Calculated properties

We ran PBEsol on rescaled r²SCAN geometries on an extra O atom in amorphous Ru72B28 (in one cell, at the most stable site, with nearby atoms B 1.40, B 1.44, Ru 2.03 Å away, without zero-point energy) (remark: not checked against measurements; a learned potential made the glass) and found that its solution energy at the most stable site (per atom, from triplet O2 gas) is -0.78 eV.